Calculated properties

HSE06 gives Zn substituting for Ga in Ir7Ga (Fm-3m) (1 in 4) a substitution energy of 0.5 eV. r2SCAN predicts that orthorhombic Ge5Si2C (Cmm2, orthorhombic) has a theoretical VBM–CBM gap of 0.0 eV. r2SCAN predicts that a Cd_Bi center (3-fold site) in rhombohedral CaBi2TiO6 (R3, rhombohedral) (substitution level 1/6) has a cell spin magnetic moment of 1 μB and a largest on-site spin moment of 0.202 μB. PBEsol gives rhombohedral NdTlSe2 (R-3m, rhombohedral) (remark: not the ground state) a volume of 29 A^3/atom. PBEsol gives the (101) tetragonal MnAl surface (P4/mmm, tetragonal) (8.5-Å-thick slab) a work function Φ of 4.7 eV. WC gives V4Ga3Si5 (P1) (remark: doubtful: it includes the strain energy of another functional's geometry) a ΔH_f of -0.2 eV atom⁻¹. PET-MAD-S 1.6 (machine-learned potential) gives a La_Y center (15-fold site) in orthorhombic Y5AgZn2 (Fmmm, orthorhombic) (substitution level 1/20) a substitution energy of 0.1 eV. PBEsol gives Ir substituting for Si in Co3Si (P63/mmc) (1 in 6) a DOS near E_F (about ±0.4 eV) of 1.399 states/eV per atom. PBEsol gives the (010) monoclinic La3FeAu surface (C2/m, monoclinic) (7.7-Å-thick slab) a DOS near E_F (about ±0.2 eV) of 1.065 states/eV per atom and a largest on-site spin moment of 0.000 μB. MS0 gives a Mo_Si center in epsilon-FeSi (substitution level 1/16) a cell spin magnetic moment of 14 μB and a largest on-site spin moment of 1.460 μB. PBEsol predicts that a neutral Au vacancy (next to 3 Ba and 6 Mg) in Ba3Mg4Au4 (Immm) (33-atom cell, from the pure elements) has an E_f of 2.0 eV. PBEsol predicts that tetragonal V4CrCo (P4/mmm, tetragonal) has a volume of 12 A^3/atom. rev-vdW-DF2 gives a neutral In_Sn center (5-fold site) in tetragonal Ba2In4GeSn3 (P-4m2, tetragonal) (30 atoms per supercell) a DOS near E_F (about ±0.4 eV) of 0.372 states/eV per atom. r²SCAN+SOC predicts that monoclinic Y8SbB18 (C2/m, monoclinic) (near pair) has a DOS near E_F (about ±0.4 eV) of 0.242 states/eV per atom. r2SCAN gives a Ga_Au center (8-fold site) in monoclinic Sr3Au9Ag2 (C2/m, monoclinic) (substitution level 1/18) a DOS near E_F (about ±0.4 eV) of 0.300 states/eV per atom. GAM gives a Ga_In center in rhombohedral ScInMn2O6 (R3, rhombohedral) (substitution level 1/4) (remark: doubtful: it includes the strain energy of another functional's geometry) a substitution energy of -0.4 eV. HISS predicts that the (010) surface of NaAuSe2 (P21/c) (12.5 Å film) has a theoretical VBM–CBM gap of 0.9 eV. r²SCAN+SOC predicts that a neutral Sc_Pt center in tetragonal Sc3Pt2Au (P4/mmm, tetragonal) (vs. pure elements, 24 atoms/cell) has an E_f of 2.6 eV. r²SCAN+rVV10 predicts that the (001) monoclinic BeTlBr3 surface (C2/m, monoclinic) (5.4-Å-thick slab) has an electron affinity (EA) of 2.7 eV. PBEsol predicts that the (001) surface of Ti2NbCN2 (I4/mmm) (12.8 Å film) has a work function Φ of 3.1 eV. PBEsol gives the (001) orthorhombic Ti5Ni6Al surface (Immm, orthorhombic) (6.0-Å-thick slab) a work function Φ of 3.9 eV. LDA gives monoclinic Pb4Sn4Se2Te3S3 (C2/m, monoclinic) (remark: doubtful: it includes the strain energy of another functional's geometry) a ΔH_f of -0.4 eV atom⁻¹. r²SCAN+rVV10 gives a neutral Br interstitial in ReCl2Br2 (Immm) (30-atom cell, from the pure elements) (remark: doubtful: it includes the strain energy of another functional's geometry) an E_f of 2.1 eV. HSE06 predicts that tetragonal ordered Rb2Al0.5In2.5 (I4mm, tetragonal) has a theoretical VBM–CBM gap of 0.4 eV.